First-principles data

Mo (Im-3m), cleavage along a (100) plane decorated with C interstitials, carbon sheet concentration 2.52/nm², equivalent to 1 in every 4 primitive planar cells, neutral supercell, split at an interlayer distance of 1.58 Å; r2SCAN (remark: not checked against measurements; r2SCAN probably overstates the clean faces' magnetism); E_seg per C atom (bulk → relaxed cleavage surface, negative values weaken cohesion): -2.54 eV; relative change in relaxed cleavage energy compared with the pristine crystal: -15.0 %; energy per unit cross-sectional area to cleave into two relaxed surfaces: 5.78 J/m2